Mg₂SeTe (P3m1, no. 156) by r2SCAN+D3(BJ) -> heat of formation -1.22 eV atom⁻¹
Fe₆Ni₃SiGe₂ (Imm2, no. 44) by r2SCAN -> heat of formation -0.18 eV atom⁻¹
PbHg₂TeSSe (P2₁, no. 4) by optB86b-vdW (remark: doubtful: it includes the strain energy of another functional's geometry) -> heat of formation -0.17 eV atom⁻¹
zirconium monotelluride (P6̄m2, no. 187) by HSE06 -> heat of formation -1.10 eV atom⁻¹
BaCaZn₂Ge₂ (Imm2, no. 44) by PET-OMat-S (machine-learned potential) -> heat of formation -0.48 eV atom⁻¹
SrCu₂SiTe₄ (I222, no. 23) by optB88-vdW -> heat of formation -0.45 eV atom⁻¹
La₅YO₉ (P31m, no. 157) by r2SCAN+D3(BJ) -> heat of formation -3.75 eV atom⁻¹
In8PAs3Sb4 (R3m) by PET-MAD-S 1.6 (machine-learned potential) -> heat of formation -0.28 eV atom⁻¹
Sc₄Ge₂Br₃Cl (Cm, no. 8) by TM (remark: doubtful: it includes the strain energy of another functional's geometry) -> heat of formation -1.52 eV atom⁻¹
V2CuGa (P4/mmm) by r2SCAN -> heat of formation -0.16 eV atom⁻¹
Rh₃P₃I₅Cl (P31m, no. 157) by HSE06+D3(BJ) -> heat of formation -0.68 eV atom⁻¹
NaTl₂NbSe₄ (I4̄2m, no. 121) by PBEsol -> heat of formation -0.65 eV atom⁻¹